{"compound": "RbK6Mo3O13", "space_group": "No. 2", "system": "(100) surface plane", "method": "r²SCAN+U", "adsorption energy of atomic hydrogen on a surface anion [eV]": -2.78}